Simulation summary

Q: What does RPBE//rev-vdW-DF2 give for CH3CH(CH3)NCHCH3* on Al-terminated Ni2Al3(10-11) (remark: the same calculation in rev-vdW-DF2 missed its lab check on binding energies)?
A: The harmonic Gibbs free energy of adsorption at 10 Pa and 200 °C is 0.39 eV, the harmonic Gibbs free energy of adsorption at 10 Pa and 300 °C is 0.69 eV and the harmonic Gibbs free energy of adsorption at 10 Pa and 400 °C is 0.98 eV.

Q: What does r²SCAN+rVV10//rev-vdW-DF2 give for CH3C(CH2)NH2 adsorbed on Al/Cu-terminated η2-CuAl(001) (axes b < c < a) (remark: the same calculation in rev-vdW-DF2 missed its lab check on binding energies)?
A: The harmonic Gibbs free energy of adsorption at 10 Pa and 200 °C is -0.61 eV, the harmonic Gibbs free energy of adsorption at 10 Pa and 300 °C is -0.32 eV and the harmonic Gibbs free energy of adsorption at 10 Pa and 400 °C is -0.02 eV.

Q: What does rev-vdW-DF2 give for Hhfac adsorbed on Al/Cu-terminated θ-CuAl2(101) (Hhfac: hexafluoroacetylacetone (enol)) (remark: this method missed its lab check on binding energies)?
A: The harmonic Gibbs free energy of adsorption at 10 Pa and 200 °C is -0.44 eV, the harmonic Gibbs free energy of adsorption at 10 Pa and 300 °C is -0.15 eV and the harmonic Gibbs free energy of adsorption at 10 Pa and 400 °C is 0.14 eV.